Simulation summary

At the r2SCAN+U level, interstitial H in Mn2Si(P2O7)2 (space group C2/c) shows a binding energy of one added H atom of -2.51 eV, a volume that one added H atom takes up of 5.5 Å³ and a change of the cell's net moment with one H atom added of 1 μB.
At the r²SCAN level, a H_i center in Sc3Mg12Si (space group P21/m, no. 11) shows a binding energy of one added H atom of 1.14 eV, a volume that one added H atom takes up of 0.6 Å³ and a change of the cell's net moment with one H atom added of 0.00 μB.
At the r²SCAN level, a H_i center in TaCoAs (space group Pnma, no. 62) (remark: in a cell of 24 atoms) shows a binding energy of one added H atom of -0.84 eV and a volume that one added H atom takes up of 2.8 Å³.
At the r²SCAN level, a H_i center in ZnAl2SnN4 (space group I-4, no. 82) (remark: may include the filling of a band) shows a binding energy of one added H atom of -1.92 eV.
At the r²SCAN level, interstitial H in Ir8Zn4GaSi3 (space group P1) shows a binding energy of one added H atom of -1.03 eV, a volume that one added H atom takes up of 4.1 Å³ and a change of the cell's net moment with one H atom added of 0.00 μB.
According to r²SCAN, a H_i center in Ti6V7C12 (space group R-3, no. 148) has a binding energy of one added H atom of 0.54 eV, a volume that one added H atom takes up of 0.5 Å³ and a change of the cell's net moment with one H atom added of 0.00 μB.
According to r²SCAN, a H_i center in Ti3N (space group R-3c, no. 167) has a binding energy of one added H atom of 0.75 eV, a volume that one added H atom takes up of 0.7 Å³ and a change of the cell's net moment with one H atom added of 0.00 μB.
At the SCAN level, interstitial H in YAlO3 (space group Pnma) (remark: in a cell of 20 atoms) shows a binding energy of one added H atom of -3.53 eV and a volume that one added H atom takes up of 3.8 Å³.
According to r²SCAN, a H_i center in ScNiB4 (space group Pbam, no. 55) has a binding energy of one added H atom of -1.10 eV, a volume that one added H atom takes up of 2.2 Å³ and a change of the cell's net moment with one H atom added of 0.00 μB.
According to r²SCAN, a H_i center in CoPd9 (space group P4/mmm, no. 123) has a binding energy of one added H atom of 0.21 eV, a volume that one added H atom takes up of 5.1 Å³, a change of the cell's net moment with one H atom added of -0.68 μB and a net moment lost on adding one H atom of 0.68 μB.
At the r²SCAN level, a H_i center in Ta5C4N (space group R3m, no. 160) shows a binding energy of one added H atom of -0.58 eV, a volume that one added H atom takes up of 2.3 Å³ and a change of the cell's net moment with one H atom added of 0.00 μB.
According to r²SCAN, a H_i center in Ta2MoN3 (space group P-62m, no. 189) has a binding energy of one added H atom of -1.51 eV, a volume that one added H atom takes up of 3.2 Å³ and a change of the cell's net moment with one H atom added of 0.00 μB.
At the r²SCAN level, interstitial H in MgHfZr2N4 (space group P63/mmc) shows a binding energy of one added H atom of -0.41 eV, a volume that one added H atom takes up of 2.7 Å³ and a change of the cell's net moment with one H atom added of 0.00 μB.
At the r²SCAN level, a H_i center in KPd2 (space group P63/mmc, no. 194) shows a binding energy of one added H atom of 0.83 eV, a volume that one added H atom takes up of 7.5 Å³ and a change of the cell's net moment with one H atom added of 0.00 μB.
According to r²SCAN, a H_i center in ZrGe2 (space group Cmcm, no. 63) has a binding energy of one added H atom of -1.06 eV, a volume that one added H atom takes up of 5.0 Å³ and a change of the cell's net moment with one H atom added of 0.00 μB.
According to r²SCAN, a H_i center in Nb2Mo2C3 (space group C2/m, no. 12) has a binding energy of one added H atom of 0.01 eV, a volume that one added H atom takes up of 0.7 Å³ and a change of the cell's net moment with one H atom added of 0.00 μB.
At the r²SCAN level, a H_i center in LaPrNi8Ru2 (space group Pmmm, no. 47) (remark: 4f moments left out) shows a binding energy of one added H atom of 0.08 eV, a volume that one added H atom takes up of -0.4 Å³ and a change of the cell's net moment with one H atom added of -1.26 μB.
At the r²SCAN level, a H_i center in CaNd4Sb4Te (space group I4/mmm, no. 139) (remark: in a cell of 20 atoms) shows a binding energy of one added H atom of -0.92 eV and a volume that one added H atom takes up of 1.0 Å³.
At the r²SCAN level, a H_i center in TiRe4Si5 (space group Cmmm, no. 65) (remark: may include the filling of a band) shows a binding energy of one added H atom of -1.59 eV.
At the r²SCAN level, a H_i center in Pt4InSn3 (space group P63/mmc, no. 194) shows a binding energy of one added H atom of -0.76 eV, a volume that one added H atom takes up of 5.0 Å³ and a change of the cell's net moment with one H atom added of 0.00 μB.
According to r²SCAN, a H_i center in rock salt CrN (remark: may include the filling of a band) has a binding energy of one added H atom of -2.09 eV.
At the r2SCAN+rVV10 level, a H_i center in Na2CdTe2 (space group Cmc21, no. 36) shows a binding energy of one added H atom of -1.76 eV, a volume that one added H atom takes up of 1.0 Å³ and a change of the cell's net moment with one H atom added of 1 μB.
According to r²SCAN, a H_i center in NiPd5 (space group Cmmm, no. 65) has a binding energy of one added H atom of 0.01 eV, a volume that one added H atom takes up of 2.9 Å³, a change of the cell's net moment with one H atom added of -0.61 μB and a net moment lost on adding one H atom of 0.61 μB.
According to r²SCAN, a H_i center in WFeSi (space group Ama2, no. 40) has a binding energy of one added H atom of -0.84 eV, a volume that one added H atom takes up of 2.3 Å³ and a change of the cell's net moment with one H atom added of 0.56 μB.
At the r²SCAN level, a H_i center in Co7GeN (space group F-43m, no. 216) shows a binding energy of one added H atom of -0.10 eV, a volume that one added H atom takes up of 3.2 Å³, a change of the cell's net moment with one H atom added of 0.70 μB and a net moment lost on adding one H atom of -0.70 μB.
At the PBEsol level, a H_i center in fluorite-type CoSi2 (space group Fm-3m, no. 225) shows a binding energy of one added H atom of -0.65 eV, a volume that one added H atom takes up of 2.8 Å³ and a change of the cell's net moment with one H atom added of 0.00 μB.
According to r²SCAN, a H_i center in Ti36N43 (space group R3, no. 146) has a binding energy of one added H atom of 1.07 eV, a volume that one added H atom takes up of -1.1 Å³ and a change of the cell's net moment with one H atom added of 0.00 μB.
According to r²SCAN, a H_i center in Rh4GeAs3 (space group Pm, no. 6) (remark: in a cell of 16 atoms) has a binding energy of one added H atom of -1.03 eV and a volume that one added H atom takes up of 4.1 Å³.
At the r2SCAN+U level, a H_i center in FeB4O7 (space group Fdd2, no. 43) shows a binding energy of one added H atom of -2.44 eV, a volume that one added H atom takes up of 6.2 Å³ and a change of the cell's net moment with one H atom added of -1 μB.
At the r²SCAN level, a H_i center in TiNb3C4 (space group Cmmm, no. 65) shows a binding energy of one added H atom of -1.38 eV, a volume that one added H atom takes up of 3.0 Å³ and a change of the cell's net moment with one H atom added of 0.00 μB.
At the r²SCAN level, a H_i center in Li2InTe2 (space group P-3m1, no. 164) shows a binding energy of one added H atom of -0.69 eV, a volume that one added H atom takes up of 20.9 Å³ and a change of the cell's net moment with one H atom added of 0.00 μB.
According to r²SCAN, a H_i center in cubic NiP2 has a binding energy of one added H atom of -0.99 eV, a volume that one added H atom takes up of 6.1 Å³ and a change of the cell's net moment with one H atom added of 0.00 μB.